Computed values

* Ca3GeN3 (R-3): mBJ electron effective mass 0.84 m_e